{"compound": "TaMo3Se7Cl", "space_group": "P1", "system": "middle pair", "method": "MS0", "density of states N(E) averaged over approximately E_F ± 0.4 eV [states/eV per atom]": 0.448}